Simulation summary

According to r2SCAN+rVV10, Zn4TlP3 (space group R-3m) has a ρ of 5.89 g/cm3, an energy above the convex hull of competing phases of 38 meV/atom, a cohesion energy of 2.66 eV/atom and a DOS at EF of 0.07 per eV per atom.